Computed values

compound & space group & functional & energy of formation [eV/atom] \\
\hline
Cu$_2$AgIn$_4$ & No. 166 & DFT-HSE06 & -0.01 \\
CuTi2Te4 & C2/m & PET-OMat-S (machine-learned potential) & -0.55 \\